{"compound": "In2GaAs2Sb (100) surface", "space_group": "Imm2, orthorhombic", "system": "film thickness 8.8 Å", "method": "DFT (PBE)", "VBM depth below vacuum [eV]": 4.8}
{"compound": "ilmenite-type ZnTiO3", "space_group": "R-3", "system": "(0001) surface, 4.7 Å film", "method": "TPSS", "VBM depth below vacuum [eV]": 6.0}